O vacancy plus N close to the interface between SiO2 and a polar face of GaN, depth 0.7 Å in a-SiO2 from interface 1 with the Ga face (0001) of GaN by r2SCAN (remark: one site in one model; not checked against measurements) => passivation reaction energy (negative if exothermic) exchanging atoms with N2 molecules (Fermi level at mid-gap of GaN) -0.44 eV, passivation reaction energy (negative if exothermic) from NH3, releasing 3/2 H2 (Fermi level at mid-gap of GaN) 0.55 eV
near-interface V_Si for SiO2 on polar-face 4H-SiC (model 3), site bonded to 3 C + 1 O, 0.6 Å into 4H-SiC from interface 1 on its Si face (0001) against SiO2 by HSE06 (remark: one site in one model; the defect moves or rebonds away from this site; includes a wider rearrangement of the stack; its rebonding leaves an atom further out short of a bond; a broken-symmetry spin state; this method missed its lab check) => transition level above valence band of 4H-SiC (+2/+1) 1.34 eV, transition level below conduction band of 4H-SiC (+2/+1) 1.80 eV, transition level above valence band of amorphous SiO2 (+2/+1) 3.85 eV, transition level below conduction band of amorphous SiO2 (+2/+1) 3.62 eV, transition level above valence band of 4H-SiC (+1/0) 1.86 eV, transition level below conduction band of 4H-SiC (+1/0) 1.28 eV
gaseous SiH3(NEt2), name: (diethylamino)silane by G0W0@ωB97X-D3(BJ)//ωB97X-D3(BJ) => binding energy of occupied level 1 (counted from the highest, with levels of like energy grouped) 8.6 eV, binding energy of occupied level 2 (counted from the highest, with levels of like energy grouped) 11.9 eV, binding energy of occupied level 3 (counted from the highest, with levels of like energy grouped) 12.2 eV, binding energy of occupied level 4 (counted from the highest, with levels of like energy grouped) 12.5 eV, binding energy of occupied level 5 (counted from the highest, with levels of like energy grouped) 12.9 eV, binding energy of occupied level 6 (counted from the highest, with levels of like energy grouped) 13.5 eV
bixbyite-phase In2O3(111) after hydroxylation, with 3.4 OH/nm² in bridging positions, surface In atom (bonded to 5 O, and to F of the adsorbate; 1.4 Å below the adsorbate-free surface's top heavy atom; one of 2 alike) beside the adsorbed product of the step O-H* + WF6 → O-WF5* + HF, coverage 0.56 × 10¹⁴ cm⁻² by PBEsol ΔSCF on r²SCAN+rVV10 geometries (remark: its lab check passed, but had no case like this; its calibration, in a metal, may not carry over; the product may have lower forms) => core-level In 3d5/2 binding energy (from the vacuum level of the adsorbate-free surface, calibrated to one measured line) 448.51 eV
bare cubic TaN(100), distorted, C atom (bonded to 2 H and C, and to Ta of the surface; one of 2 alike) of intact adsorbed C2H4, coverage 0.65 per nm² by r²SCAN+rVV10 (remark: the thin slab distorts; the surface is metastable, as it has a lower form) => bond length C-H 1.10 Å, bond length C-C 1.55 Å, bond length C-Ta (to the surface) 2.21 Å, height above the adsorbate-free surface's top heavy atom 1.6 Å
free-standing (001) slab of polar orthorhombic (Pca21) ZrO2 with 6 cation layers, polar axis c, with 1 × (O added as a peroxide) on each face per 27 Å² cell, faces named by its polarization as cut by r²SCAN on r²SCAN+rVV10 geometries (remark: not checked against measurements; the film left that phase as it relaxed, and what it became depends on the search; rough, as the bare film leaves this phase) => energy change from the bare film (per O added as a peroxide, taking up O2, negative if favorable) 0.121 eV
interstitial O2 in amorphous Ga-Zn-O (Ga:Zn = 1:2) by HISS (remark: a learned potential made the glass; not checked against measurements, and a related check on crystals missed) => standard deviation over sites beside voids of the transition level (0/-2) 0.13 eV, standard deviation over sites beside voids of the transition level (0/-1) 0.23 eV, standard deviation over sites beside voids of the transition level (-1/-2) 0.15 eV
hydroxyl-terminated monoclinic HfO2(-111) with 2.3 terminal and 2.3 bridged OH per nm², gain peak (mostly the O-H stretch of hydrogen-bonded OH bonded to two Hf; the higher in wavenumber of 2 such) in the infrared difference spectrum (after less before, reacting groups only, field normal to the surface, 20 cm-1 line width) of the step O-H* + MoOCl4 → O-MoOCl3* + HCl, lateral cell size 1.3 nm² by r²SCAN+rVV10 (remark: not checked against measurements; other bonds also changed, which the equation doesn't show; the product may have lower forms) => infrared intensity gained (per cell, as that of one line of the same height) 15 km/mol
aqueous WO2(OH)-OWO2OH + OH⁻ reaction (W–O cleavage, WO3 cluster model), with 6 extra water molecules treated explicitly, 1 mol L⁻¹ etchant, via hydrolysis by r²SCAN-D4/SMD//B3LYP-D4 (remark: this method missed its lab check; the metal has fewer neighbors than in many solids, so may react far more easily than its film; the metal may hold too few waters; ωB97M-V's barriers on metals are below measured ones; forms with a further bridge, which can be much lower, were left out) => Gibbs energy barrier at 25 °C (largest rise from the reactants or any minimum reached first) 38.0 kJ/mol, log10 of the Eyring rate per bond in s⁻¹ (25 °C, 1 mol/L of etchant) 6.1
GaAlSb2 in No. 115, Re-for-Ga substitution (ReGa), atomically ordered alloy by DD-RSH-CAM => highest stable charge 1 e
a-InZnO (In:Zn = 1:5), Zn atom (bonded to 4 O at 1.95 to 2.04 Å), pristine, quenched model 3 by HSE06 on r²SCAN geometries (remark: such values missed their lab check; a learned potential made the glass) => quadrupole coupling C_Q of ⁶⁷Zn 16.3 MHz
interfacial diffusion of Ru at the Rh(111)/TaN(0001) coincidence interface with Ta-terminated WC-type TaN, 16:13 lattice match, 13.9° rotation, strains of 1.5% and 1.5% in TaN by r2SCAN (remark: this method missed its lab check; an idealized interface) => migration barrier of the pair of substitutional Ru and a vacancy on Rh sites (along [-101]) 1.65 eV, migration barrier of the pair of substitutional Ru and a vacancy on Rh sites (along [1-21]) 1.65 eV
a shorted capacitor of polar (Pca21) Hf0.5Zr0.5O2 (001) between O-ended IrO2(100) electrodes, 8 cation planes thick, ordered alloy, rutile IrO2 strained to fit the film, abrupt single-domain model, polarization counted from cubic fluorite, with 1/2 N added for each outermost cation at its top interface, polarized toward the top interface, planes counted from the interface that the polarization points away from by r²SCAN+rVV10 (remark: not checked against measurements) => out-of-plane polar cation-anion offset in cation plane 2 0.21 Å, out-of-plane polar cation-anion offset in cation plane 3 0.25 Å, out-of-plane polar cation-anion offset in cation plane 4 0.25 Å, out-of-plane polar cation-anion offset in cation plane 5 0.25 Å, out-of-plane polar cation-anion offset in cation plane 6 0.26 Å, out-of-plane polar cation-anion offset in cation plane 7 0.21 Å
bare NiSi(010), in the setting Pnma, whose b is the shortest axis, C atom (bonded to O and Ni) of intact adsorbed Ni(CO)4, coverage 0.89 per nm² by PBEsol ΔSCF on r²SCAN+rVV10 geometries (remark: not checked against measurements; the thin slab distorts; the surface is metastable, as it has a lower form; partly dissociated, with a bond stretched by over 18%; at best metastable, as a reacted form is lower) => core-level C 1s binding-energy shift (relative to C bonded to O and Ni in gaseous Ni(CO)4, after adding the adsorbate-free surface's work function) -2.88 eV
MFM capacitor at 0 V (ferroelectric: Pca21 Hf0.5Zr0.5O2 (001), both electrodes: Si-terminated CoSi2 (001)), 8 cation planes thick, ordered alloy, fluorite-type CoSi2 strained to fit the film, abrupt single-domain model, polarization counted from cubic fluorite, with 1/2 O added for each outermost cation at its top interface, polarized away from the top interface by PBEsol on r²SCAN+rVV10 geometries (remark: the same calculation in HSE06 missed its lab check; the electrode is strained by up to 5.1%) => electron barrier (interface that the polarization points away from) 2.20 eV, electron barrier (interface that the polarization points toward) 1.46 eV, hole barrier (interface that the polarization points away from) 1.82 eV, hole barrier (interface that the polarization points toward) 2.56 eV
Ta5N6 in No. 193, Ni interstitial migration by PBEsol on r²SCAN geometries (remark: not checked against measurements; may be a little too low, as the path may rely on the cell's periodic images) => migration barrier (within the (001) plane) 3.52 eV, upper bound on the migration barrier (in all three dimensions) 7.38 eV, solution energy at the highest saddle (against bulk Ni) 5.78 eV
thermal ALD of Ti5Si3 on Si/Ti-terminated Ti5Si3(0001) from Ti(CH3)2Cp2, then Si2Cl6, then H2, doses: 10 Pa for 2 s then 100 Pa for 10 s then 100 Pa for 10 s, with 5 s purges by a mean-field microkinetic model on rev-vdW-DF2 (worse than guessing on published processes) (remark: this model missed its lab check; the model has no sink for the precursor's carbon, so any that stays limits growth; some by-products' volatility is assumed; saturation is unsure, as dense layers rebuild the surface; no growth of Ti5Si3, with solid TiCl3 favoured; that may be false, as this functional puts deposition too far uphill) => net Si growth per cycle (100 °C) 0.00 atoms/nm², net Ti growth per cycle (100 °C) 0.00 atoms/nm²
bare Co(0001), C atom (bonded to H and 2 C, and to Co of the surface; one of 2 alike) of intact adsorbed RuCp2, coverage 1.19 per nm² by r²SCAN+rVV10 (remark: partly dissociated, with a bond stretched by over 18%; at best metastable, as a reacted form is lower) => bond length C-H 1.08 Å, shortest bond length C-C 1.42 Å, longest bond length C-C 1.49 Å, bond length C-Co (to the surface) 2.09 Å, height above the adsorbate-free surface's top heavy atom 2.2 Å
(111) face of silicon with every top atom singly terminated by hydrogen and a subsequent HF loading of 1.7 nm⁻², recoil ejection of H from the surface, H recoil perpendicular to and away from the surface, outermost site, 1 H–Si surface bond, cell area 1.15 nm², 0 K by PBEsol on r²SCAN geometries (remark: the same calculation in r2SCAN missed its lab check on differences between elements' cohesive energies) => frozen-atom removal energy (to take neutral H far away with every atom frozen) 3.86 eV
the reaction Si3H8* → SiH3SiH2* + SiH3* on Si-terminated CoSi2(111) precovered with 3.4 acac per nm², 1.49 nm² cell, acac: acetylacetonate by RPBE//rev-vdW-DF2 (remark: the layer has a lower arrangement that the search missed; the barrier may be too low, as DFT didn't follow the whole path) => energy of the transition state relative to the gas-phase reactant 2.39 eV
4H-SiC, interstitial Ir atom (Ir_i), 4H polytype, charge 0, spin 1/2, about C1 symmetry, nucleus: C with 4 Si at 1.82 to 2.06 Å and 1 Ir at 2.15 Å, 3.36 Å from the atom with the most spin by PBEsol on HSE06 geometries => isotropic ¹³C hyperfine coupling a 0.30 MHz, axial ¹³C hyperfine coupling b (A∥ = a + 2b) 6.44 MHz, net spin on the atom (in its Voronoi cell) 0.067 electrons
zinc-doped InAlP2 (P-4m2) with [Zn_In] = 1.4×10²¹ cm⁻³ (12.5% of that sublattice), ordered alloy supercell, periodic charge-neutral doping, pristine r2SCAN lattice constants, SOC not included by TASK on r²SCAN geometries (remark: the same calculation in HSE06 missed its lab check) => optical effective mass along c (undoped host with as many holes in rigid bands) 0.706 m_e, optical effective mass perpendicular to c (undoped host with as many holes in rigid bands) 0.662 m_e
bare, unpassivated (110) RuAl, C atom (bonded to 3 C, and to Ru of the surface) of intact adsorbed (2,4-dimethylpentadienyl)(ethylcyclopentadienyl)ruthenium, coverage 1.00 × 10¹⁴ cm⁻² by RPBE ΔSCF on r²SCAN+rVV10 geometries (remark: not checked against measurements; partly dissociated, with a bond stretched by over 18%) => core-level C 1s binding-energy shift (relative to C bonded to 3 C and Ru in gaseous Ru(EtCp)(dmpd), 1.43, 1.43, 1.51 and 2.15 Å from its heavy neighbours, after adding the adsorbate-free surface's work function) -0.87 eV
sapphire (Al2O3), As-for-O substitution (AsO), spin-polarized, total moment 0 μB at charge state +3 and 1 μB at charge state +2, not the lowest-energy structure but a metastable one at charge state +2 by HSE06 (remark: it has rearranged away from the named sites; one charge is never the lowest (negative U); such values missed their lab check) => emission width at 0 K (electron capture at charge +3) 0.67 eV, emission width at 0 K (hole capture at charge +2) 0.69 eV
Ta6 cluster adsorbed on clean GaN(10-10), lowest-lying isomer found, unreacted with the support by PBEsol (remark: the same calculation in r2SCAN+rVV10 missed its lab check; the intact adatom is only metastable; a larger cell may hold a lower, longer shape; rests on an intact structure that is metastable against reacting with the surface; the flat form isn't level) => binding energy per atom against isolated adatoms (positive if bound) 0.56 eV, energy to detach one atom as an isolated adatom 0.84 eV
interstitial Ti in Si-rich a-SiN:H (13 at.% H), EF at midgap by r²SCAN+rVV10 on r²SCAN geometries (remark: not checked against measurements; the glass is a bond-switching model; no lower charge was tried) => most stable charge state 0.00 e
oxidative addition reaction RhCl(PF3) + CH3OH → RhH(CH3O)Cl(PF3) in the gas phase by transition-state theory with Eckart tunneling on PW6B95-D3(BJ)//ωB97X-D3(BJ) (remark: the same calculation in ωB97M-V missed its lab check on rates; needs a change of spin, so may be far slower; another path, which needs no crossing of spins, may set the rate; may be far slower at low pressure) => log10 of the rate constant in cm³ molecule⁻¹ s⁻¹ (100 °C, singlet path, high-pressure limit) -17.8, log10 of the rate constant in cm³ molecule⁻¹ s⁻¹ (200 °C, singlet path, high-pressure limit) -17.2, log10 of the rate constant in cm³ molecule⁻¹ s⁻¹ (300 °C, singlet path, high-pressure limit) -16.8, log10 of the rate constant in cm³ molecule⁻¹ s⁻¹ (400 °C, singlet path, high-pressure limit) -16.4
α-cristobalite SiO2(101) surface with 4.9 single silanol groups per nm², band of the O-H stretch of hydrogen-bonded OH bonded to Si (the higher in wavenumber of 2 such; one mode per cell) at the reacting site after the step Hf-O-H* + InMe3 → Hf-O-InMe2* + CH4 (earlier: HfCl4 binds at O-H and loses Cl as HCl, then H2O replaces the grafted group's Cl with OH, releasing HCl (three times)), lateral cell size 1.6 nm² by PBEsol (remark: not checked against measurements; noisy force constants; the product may have lower forms) => infrared intensity (per cell, field normal to the surface) 250 km/mol
(111)-oriented copper with 4.6 × 10¹⁴ iodine atoms/cm² added to its bare surface, recoil ejection of I from the surface, I recoil perpendicular to and away from the surface, outermost site, 3 I–Cu surface bonds, cell area 0.66 nm², 0 K by r²SCAN+rVV10 on r²SCAN geometries (remark: the same calculation in r2SCAN missed its lab check on differences between elements' cohesive energies) => frozen-atom removal energy (to take neutral I far away with every atom frozen) 3.14 eV
loss of the acetylacetonate ligand from Ir(acac)(CO)2* to give Ir(CO)2* + acac* on Ir(211) bearing 7.7 preadsorbed O per nm², 1.82 nm² cell, acac: acetylacetonate by optB88-vdW//rev-vdW-DF2 (remark: the same calculation in rev-vdW-DF2 missed its lab check on clean surfaces' barriers) => energy of the transition state relative to the gas-phase reactant -0.53 eV, energy of the transition state less that on the clean surface, both relative to the gas 3.68 eV
Hf0.5Zr0.5O2/SiO2/(001) Si heterostructure, Hf atom (bonded to 1 H at 1.86 Å and 6 O at 2.00 to 2.52 Å; bonded to the added H; 0.9 Å into the amorphous SiO2 from the SiO2/Hf0.5Zr0.5O2 interface nearest the channel's lower face) at interstitial H (charge -1; 1.8 Å into the amorphous SiO2 from the SiO2/Hf0.5Zr0.5O2 interface nearest the channel's lower face) in a stack by HSE06 ΔSCF (remark: atoms' shifts narrowly missed their lab check; one small model of the interface; a final state kept from drawing electrons into an empty level; the frozen core made Hf's shifts 21% too large in test molecules; includes this model's interface dipole) => core-level Hf 4f binding-energy shift (relative to the mean line inside the amorphous Hf0.5Zr0.5O2 without the defect) -0.58 eV
MgZnO2 (Pmc2₁) with 6.25% Zr substitution for Zn (1.3×10²¹ cm⁻³), ordered alloy supercell, periodic charge-neutral doping, pristine r2SCAN lattice constants, SOC not included by r2SCAN (remark: not checked against measurements; one dopant per cell can't show mixed charge states) => number of free carriers per dopant in the host's bands 0.00